DFT results

Crystal	Space group	Case	Method	Remark	Result
Au3Ag7	C2/m	(001) facet, 14.3 Å film	HSE12s	-	work function φ 4.31 eV
Sn2Ge3C	P3m1	-	optB88-vdW	doubtful: it includes the strain energy of another functional's geometry	formation energy per atom 0.43 eV/atom